{"formula": "gaseous Hf(OiPr)2", "case": "name: diisopropoxohafnium", "xc": "ωB97M-V//ωB97X-D3(BJ)", "spin degeneracy of the electronic ground state": 1}
{"formula": "gaseous Bi(NMe2)", "case": "name: (dimethylamido)bismuth", "xc": "ωB97M-V//ωB97X-D3(BJ)", "remark": "a ground state's spin is unsure", "spin degeneracy of the electronic ground state": 3}
{"formula": "gaseous POCl", "case": "name: chlorooxophosphorus", "xc": "ωB97M-V//ωB97X-D3(BJ)", "spin degeneracy of the electronic ground state": 1}
{"formula": "gaseous GeOCl⁺", "case": "cation of: chlorooxogermanium", "xc": "ωB97M-V//ωB97X-D3(BJ)", "spin degeneracy of the electronic ground state": 1}
{"formula": "gaseous V(NMe2)⁻", "case": "anion of: (dimethylamido)vanadium", "xc": "ωB97M-V//ωB97X-D3(BJ)", "spin degeneracy of the electronic ground state": 4}
{"formula": "gaseous MnCp(CO)2(NMe3)", "xc": "ωB97M-V//PBE0-D3(BJ)", "ground-spin-state multiplicity": 1}
{"formula": "gaseous MoBr(CO)2⁺", "case": "cation of: bromodicarbonylmolybdenum", "xc": "ωB97M-V//ωB97X-D3(BJ)", "remark": "a ground state's spin is unsure", "spin degeneracy of the electronic ground state": 3}
{"formula": "gaseous CoS2⁺", "case": "rearranged, cation of: cobalt disulfide", "xc": "ωB97M-V//ωB97X-D3(BJ)", "remark": "a ground state's spin is unsure", "spin degeneracy of the electronic ground state": 5}